Simulation summary

intermetallic Ni₄CuAl₃ (space group P4/mmm) / anisotropic Eliashberg theory in r²SCAN / anisotropic Eliashberg T_c (r2SCAN, with any spin-orbit correction) 0.0 K
intermetallic LiZr₃In₄ (space group I4/mmm), spin-orbit: if heavy / anisotropic Eliashberg theory in r²SCAN / anisotropic Eliashberg T_c (r2SCAN, with any spin-orbit correction) 0.0 K
intermetallic LiCa₃Ni (space group Pnma), spin-orbit: if heavy / anisotropic Eliashberg theory in r²SCAN / anisotropic Eliashberg T_c (r2SCAN, with any spin-orbit correction) 0.0 K
Sc₅ZrN₆ (scandium zirconium nitride) (space group C2/m) / anisotropic Eliashberg theory in r²SCAN / anisotropic Eliashberg T_c (r2SCAN, with any spin-orbit correction) 0.0 K